{"compound": "gallium arsenide", "space_group": "F-43m, #216", "system": "periodically ordered alloy containing 1 Si_As per 8 As lattice sites, charge-neutral Ga8As7Si cell with F-43m symmetry, sheared on the (111) plane in the [11-2] direction, remaining stresses relaxed to zero", "method": "r2SCAN", "strain normal to the plane (at 1.4% shear strain) [%]": 0.0, "strain normal to the plane (at 3.5% shear strain) [%]": 0.0, "strain normal to the plane (at 7% shear strain) [%]": -0.1, "strain normal to the plane (at 10.5% shear strain) [%]": -0.1, "strain normal to the plane (at 14% shear strain) [%]": -0.1, "strain normal to the plane (at 17.5% shear strain) [%]": -0.2}
{"compound": "reaction Ru(EtCp)(dmpd)* → Ru(EtCp)* + dmpd* on Ru(10-15) precovered with 1.2 dmpd per nm²", "system": "1.69 nm² cell, dmpd: 2,4-dimethylpentadienyl", "method": "r2SCAN+rVV10//rev-vdW-DF2", "remark": "the same calculation in rev-vdW-DF2 missed its lab check on clean surfaces' barriers", "activation barrier from the adsorbed reactant [eV]": 0.16, "energy of the transition state relative to the gas-phase reactant [eV]": -2.53}
{"compound": "rhombohedral LaAlO3", "space_group": "R-3c", "system": "Mg on Al's site next to a vacancy of Al, charge -2, atom: Mg with 5 O at 1.94 to 1.99 Å, part of the defect", "method": "PBEsol ΔSCF on r2SCAN geometries", "remark": "such values missed their lab check, which had only other elements; the frozen core may make Mg's shifts 10 to 20% too large", "core-level Mg 2p binding-energy shift (relative to Mg on Al's site at charge -1) [eV]": 0.55}
{"compound": "copper", "space_group": "Fm-3m, #225", "system": "cleavage fracture on a (111) plane decorated with Al_Cu substitutional defects, aluminum sheet concentration 9.04/nm², equivalent to 1 in every 2 primitive planar cells, neutral supercell, split at an interlayer distance of 2.06 Å", "method": "PBEsol on rescaled r2SCAN geometries", "remark": "the same calculation in r2SCAN missed its lab check", "change in the relaxed work of separation per Al atom (its segregation energy from the crystal to the new surface, negative if it embrittles) [eV]": -0.28, "relative change in the relaxed work of separation (from the pure crystal's) [%]": -12.5}
{"compound": "CHCHNH(ads) → CHCHN(ads) + H(ads) on Al-terminated NiAl(100)", "method": "harmonic transition-state theory on rev-vdW-DF2", "remark": "this method missed its lab check on barriers", "log10 of the forward rate constant in s⁻¹ (200 °C)": 0.8, "log10 of the forward rate constant in s⁻¹ (300 °C)": 3.0, "log10 of the forward rate constant in s⁻¹ (400 °C)": 4.5, "log10 of the backward rate constant in s⁻¹ (300 °C, per site at unit coverages)": 0.1}
{"compound": "Si(100)-(2×1), with one H on each dimer atom", "system": "reaction Si-H* + Mn(iPr-amd)2 → Si-Mn(iPr-amd)* + HiPr-amd (ligand exchange on a hydrogen-ended surface; iPr-amd = N,N'-diisopropylacetamidinato), 1.18 nm² cell", "method": "r2SCAN+rVV10", "remark": "not checked against measurements", "overall barrier (largest rise from any state to a later one, desorption included) [eV]": 1.61}
{"compound": "undercoordinated Ge atom (three bonds to Si, one dangling bond) near the boundary between SiO2 and the (001) surface of relaxed Si0.75Ge0.25", "system": "0.5 Å into the Si0.75Ge0.25 from interface 2, total charge 0, reaction: Ge• + NH3 → Ge-NH2 + H", "method": "r2SCAN", "remark": "one path at one site in one model; the bonds that change differ from those named; the released atom ends up bonded, not free; the products have a lower arrangement; only H's modes are counted; not checked against measurements", "zero-point correction to the forward barrier (with hydrogen) [eV]": -0.237, "zero-point correction to the forward barrier (with deuterium) [eV]": -0.168, "zero-point correction to the reverse barrier (with hydrogen) [eV]": -0.070, "zero-point correction to the reverse barrier (with deuterium) [eV]": -0.050, "zero-point correction to the reaction energy (with hydrogen) [eV]": -0.167, "zero-point correction to the reaction energy (with deuterium) [eV]": -0.118}
{"compound": "gaseous SiCl3(hmds)", "system": "name: (bis(trimethylsilyl)amino)trichlorosilane", "method": "G0W0@ωB97X-D3(BJ)//ωB97X-D3(BJ)", "binding energy of occupied level 13 (counted from the highest, with levels of like energy grouped) [eV]": 15.1, "binding energy of occupied level 14 (counted from the highest, with levels of like energy grouped) [eV]": 15.7, "binding energy of occupied level 15 (counted from the highest, with levels of like energy grouped) [eV]": 16.8, "binding energy of occupied level 16 (counted from the highest, with levels of like energy grouped) [eV]": 17.6}
{"compound": "fcc nickel", "system": "Mo-vacancy complex, in the lowest-energy configuration along its migration path", "method": "RPBE", "remark": "a rival form or path lies close; this method missed its lab check", "relaxation volume [Å³]": 0.5}
{"compound": "Zr(C2H5)Br3* splitting into ZrBr3* and C2H5* on the (110) facet of D0₂₃-ZrAl3, Al-terminated", "method": "r2SCAN+rVV10//rev-vdW-DF2", "remark": "this method puts whole depositions too far uphill", "reaction energy (each species adsorbed separately) [eV]": 0.50}
{"compound": "w-aluminum nitride", "system": "complex of C on the N site and C on the N site, charge +3, spin 1/2, about Cs symmetry, nucleus: Al with 3 N at 1.85 to 1.86 Å and 2 C at 2.05 to 2.30 Å, 2.05 Å from the atom with the most spin", "method": "PBEsol on HSE06 geometries", "remark": "the isotropic part lacks core polarization", "isotropic ²⁷Al hyperfine coupling a [MHz]": 99.2, "axial ²⁷Al hyperfine coupling b (A∥ = a + 2b) [MHz]": 8.61}
{"compound": "CuAu-I ordered In0.5Ga0.5As", "system": "Sb on the Ga site, atomically ordered alloy, global-minimum geometry for each charge state q", "method": "HSE06", "remark": "not checked against measurements", "transition level above valence band (+2/+1) [eV]": 0.52, "pressure coefficient of the transition level's height above the valence band (+2/+1) [meV/GPa]": 10, "pressure coefficient of the transition level's depth below the conduction band (+2/+1) [meV/GPa]": 94}
{"compound": "bare anatase TiO2(101)", "system": "one impact of a neutral 25 eV Ar atom, perpendicular incidence, aimed 0.1 Å off the highest Ti atom, path 1.58 Å from O (at the top) and 0.10 Å from Ti (0.9 Å below the top), substrate at 0 K, depths from the host's highest atom, positive downward, negative above", "method": "r2SCAN molecular dynamics", "remark": "one trajectory, not a mean", "gain in potential energy (at 1.2 fs) [eV]": -0.02, "gain in potential energy (at 7.1 fs) [eV]": -0.02, "gain in potential energy (at 13 fs) [eV]": 0.17, "gain in potential energy (at 18.9 fs) [eV]": 1.65, "gain in potential energy (at 26.3 fs) [eV]": 11.47, "gain in potential energy (at 29 fs) [eV]": 15.55}
{"compound": "clean Mo(100) surface after addition of 5.1 F/nm²", "system": "recoil ejection of F from the surface, single trajectory, topmost F bonded to 2 Mo atoms of the slab and given 6.045 eV of kinetic energy along the outward normal, 0.79 nm² supercell, T = 0 K", "method": "r2SCAN molecular dynamics", "remark": "the fragment may still share charge with the slab where its flight was stopped", "greatest force pulling the F back [eV/Å]": 2.75, "rise of the F at the greatest force [Å]": 0.63, "angle of its flight from the normal (as the F comes clear) [degrees]": 0, "kinetic energy of its lateral motion (as the F comes clear) [eV]": 0.00, "kinetic energy of the slab (as the F comes clear) [eV]": 0.09, "largest displacement in the slab (as the F comes clear) [Å]": 0.07}
{"compound": "SiO2(101) surface (α-cristobalite) bearing 4.9 OH/nm² as single silanols", "system": "reaction O-SiH2(NEt2)* + OH → O-SiH(NEt2)(OH)* + H (ligand's substitution by a radical; following O-H* + SiH2(NEt2)2 → O-SiH2(NEt2)* + HNEt2; the grafted Si is bonded to one O of the surface), in-plane supercell area 1.63 nm²", "method": "r2SCAN+rVV10", "remark": "not checked against measurements; includes a rearrangement after desorption", "desorption energy of the gaseous product [eV]": -0.14}
{"compound": "dimolybdenum carbide", "space_group": "Pbcn, #60", "system": "B interstitial defect, lowest-energy site, B coordinated by 6 Mo and 2 C", "method": "r2SCAN", "vibrational energy ħω of B in the fixed host (lowest of three modes) [meV]": 78, "vibrational energy ħω of B in the fixed host (middle of three modes) [meV]": 81, "vibrational energy ħω of B in the fixed host (highest of three modes) [meV]": 82}
{"compound": "cleavage of the silicon–chlorine bond by aqueous F⁻ on a halogen-etched silicon surface modeled as a SiH(SiH3)2–Cl cluster", "system": "3 additional explicit water molecules, 1 M etchant, associative mechanism", "method": "ωB97M-V/SMD//B3LYP-D4", "remark": "this method missed its lab check; no saddle was found, so a constrained structure stands in for it", "Gibbs energy of the second transition state relative to the separated reactants (Si-Cl breaks, 25 °C) [kJ/mol]": -30.8}
{"compound": "an O vacancy with added N near the interface of HfO2 on GaN(0001)", "system": "0.8 Å into the amorphous HfO2 from interface 1, the Ga face, (0001), of GaN against HfO2", "method": "HSE06", "remark": "one site in one model; a metastable level; includes a wider rearrangement of the stack; this method missed its lab check", "transition level above valence band of GaN (+1/0) [eV]": 1.39, "transition level above valence band of GaN (0/-1) [eV]": 1.04}
{"compound": "interstitial H defect in the near-interface region of a SiO2/4H-SiC(1-100) stack", "system": "1.8 Å deep in the amorphous SiO2 measured from interface #2, number of O bonds 1 for charge +1 e and 1 for charge -1 e", "method": "HSE06", "remark": "one site in one model; involves a charge that breaks a bond of the interface's own; the H stays a proton, with its electrons on the stack's own atoms", "net spin moment (charge state -1) [μB]": 0.00, "length of the H atom's shortest bond, to O (charge state -1) [Å]": 1.021, "intrinsic atomic orbital (IAO) charge of the H atom (charge state -1) [e]": 0.35}
{"compound": "AbbA BaaB In2SeTe homobilayer of GaSe-type layers, sequence Se-In-In-Te / Te-In-In-Se from the bottom up", "system": "stacking order: bottom → top, anions: uppercase", "method": "r2SCAN+rVV10", "remark": "not checked against measurements", "valence band maximum relative to the vacuum above (at 0.19 of the way from Γ to K) [eV]": -5.770, "share of the valence band maximum on layer 1 from the bottom [%]": 50, "share of the valence band maximum on layer 2 from the bottom [%]": 50, "conduction band minimum relative to the vacuum above (at Γ) [eV]": -4.476, "share of the conduction band minimum on layer 1 from the bottom [%]": 50, "share of the conduction band minimum on layer 2 from the bottom [%]": 50}
{"compound": "pristine GaN(10-10)", "system": "ordered monolayer of the carboxylic acid C3H6O2 (R-COOH → RCOO* + H*, R = ethyl, H* on a surface anion), 4.06 molecules/nm², 2 per cell", "method": "r2SCAN+rVV10 on rev-vdW-DF2 geometries", "remark": "this kind of calculation missed its lab check; such changes were mostly too negative", "change in work function on coating (the step in the vacuum level, with no band bending) [eV]": -0.90}
{"compound": "purple plague", "space_group": "Fm-3m, #225", "system": "bound He–vacancy pair, with the vacancy on the Al site,, 7 Al and 6 Au around the helium atom", "method": "PBEsol on rescaled r2SCAN geometries", "remark": "not checked against measurements; a site further from the vacancy may bind it more", "binding energy of interstitial He to the vacancy (positive if they attract, without zero-point energy) [eV]": 0.01, "binding energy of interstitial He to the vacancy (positive if they attract, with zero-point energy from r2SCAN) [eV]": 0.02}
{"compound": "ordered Hf0.5Zr0.5O2", "space_group": "Pc, #7", "system": "complex of Sc on the Hf site and Ta on the Hf site, polar orthorhombic phase, Hf and Zr in alternate (001) planes, charge -1, spin 1/2, about C1 symmetry, nucleus: Ta with 7 O at 2.04 to 2.28 Å, part of the defect and with the most spin", "method": "PBEsol on HSE06 geometries", "remark": "transition-metal guests' couplings missed their lab check; the orbital term is left out, and may be large; the isotropic part lacks core polarization", "axial ¹⁸¹Ta hyperfine coupling b (A∥ = a + 2b) [MHz]": -62.5}
{"compound": "near-interfacial nitrogen vacancy in the Al2O3/Al0.25Ga0.75N(0001) system", "system": "6.1 Å into the Al0.25Ga0.75N from interface 2, the N face, (000-1), of Al0.25Ga0.75N against Al2O3, total charge +1, reaction: the N vacancy + H2 → 2 H on its cations", "method": "r2SCAN", "remark": "one path at one site in one model; the H2 is bound to the site; the start was held apart, and is no minimum; a doubtful saddle; no saddle lies above both ends; only H's modes are counted; not checked against measurements", "zero-point correction to the forward barrier (with hydrogen) [eV]": 0.000, "zero-point correction to the forward barrier (with deuterium) [eV]": 0.000, "zero-point correction to the reverse barrier (with hydrogen) [eV]": 0.057, "zero-point correction to the reverse barrier (with deuterium) [eV]": 0.040, "zero-point correction to the reaction energy (with hydrogen) [eV]": -0.057, "zero-point correction to the reaction energy (with deuterium) [eV]": -0.040}
{"compound": "dissociation of adsorbed SiCl3N(CH3)2 into adsorbed SiCl2N(CH3)2 and Cl on Ni/Si-terminated NiSi(010) (b < a < c setting)", "method": "optB88-vdW//rev-vdW-DF2", "remark": "not checked against measurements", "reaction energy (each species adsorbed separately) [eV]": -1.31}
{"compound": "amorphous indium-zinc oxide (5:1 In:Zn)", "system": "O atom (bonded to 3 In and 1 Zn; 3.93 Å from the defect) at interstitial H (charge -1; as a hydroxyl; nearest metals Zn at 2.5 Å, In at 2.6 Å, In at 2.6 Å, In at 2.7 Å and In at 3.1 Å)", "method": "r2SCAN", "remark": "such values missed their lab check; a learned potential made the glass; it may ionize in a larger cell; metals trap two of the electrons, and in HSE06 such forms are almost never as stable as charge +1; includes a lasting rearrangement of the glass", "quadrupole coupling C_Q of ¹⁷O [MHz]": -1.90, "field-gradient asymmetry η": 0.50}
{"compound": "aqueous cleavage of the Si-H bond of SiH2(CH3)-H (a cluster model of hydrogen-rich SiC or SiCO) by HF", "system": "3 extra explicit H2O, [etchant] = 1 M, direct route, no adduct", "method": "PBE0-D3(BJ)/SMD//B3LYP-D4", "remark": "this method missed its lab check; the change with temperature is unreliable", "log10 of the Eyring rate per bond in s⁻¹ (80 °C, 1 mol/L of etchant)": -2.3}
{"compound": "(110)-oriented CuCl surface", "system": "reaction Cu(en)* + Cl* → Cu vacancy + CuCl(en)(g) (en = ethylenediamine) at a top Cu atom (originally bonded to 3 Cl), 1.60 nm² slab cell", "method": "r2SCAN+rVV10", "remark": "not checked against measurements; the whole slab distorted, so it may not be the real surface", "desorption energy of the etch product [eV]": 2.57}
{"compound": "elementary step SiF2(CH3)2* + * → SiF2CH3* + CH3* on Pt(111)", "method": "harmonic transition-state theory on r2SCAN+rVV10//rev-vdW-DF2", "remark": "the same calculation in rev-vdW-DF2 missed its lab check on barriers", "log10 of the forward rate constant in s⁻¹ (200 °C)": 1.0, "log10 of the forward rate constant in s⁻¹ (300 °C)": 2.8, "log10 of the forward rate constant in s⁻¹ (400 °C)": 4.0, "log10 of the backward rate constant in s⁻¹ (300 °C, per site at unit coverages)": -6.5, "log10 of the reaction probability per collision from the gas (300 °C)": -8.4}
{"compound": "(0001) face of beta-Si3N4 carrying 6.0 NH2 sites and 6.0 NH sites per nm²", "system": "band of the bend of NH bonded to two Si (the lower in wavenumber of 2 such; one mode per cell) at the reacting site before the step N-H* + Ru(EtCp)(dmpd) → N-Ru(EtCp)* + Hdmpd (dmpd = 2,4-dimethylpentadienyl), 1.5 nm² per periodic cell", "method": "rev-vdW-DF2", "remark": "not checked against measurements; less sure, as it couples to atoms that were held", "infrared intensity (per cell, field normal to the surface) [km/mol]": 0.0}
{"compound": "amorphous phase of In-Ga-Zn-O with 5:1:3 cation stoichiometry", "system": "Zn atom (bonded to 4 O and 1 H; to 4 O without the defect; 2.03 Å from the defect) at two interstitial H from a split H2 (charge 0; as one H on metal and a hydroxyl; the metals nearest to either H are Zn at 1.7 Å, Zn at 2.0 Å, In at 2.5 Å, In at 2.6 Å and In at 2.6 Å)", "method": "r2SCAN", "remark": "not checked against measurements; a learned potential made the glass; with the core hole its sign may differ", "initial-state Zn 1s binding-energy shift (relative to its element's mean in the defect-free film) [eV]": 0.01, "initial-state Zn 1s binding-energy shift (relative to the same atom without the defect) [eV]": 0.06}
{"compound": "transition state of the gas-phase protolysis Ni(EtCp)2 + CH3OH → Ni(CH3O)(EtCp) + EtCpH", "system": "triplet path; EtCpH: 1-ethylcyclopentadiene", "method": "ωB97X-D3(BJ)", "Ni-C distance (breaking bond) [Å]": 2.30, "Ni-C Mayer bond order (breaking bond)": 0.64, "H-O distance (breaking bond) [Å]": 1.39, "H-O Mayer bond order (breaking bond)": 0.26, "Ni-O distance (forming bond) [Å]": 1.92, "Ni-O Mayer bond order (forming bond)": 0.56}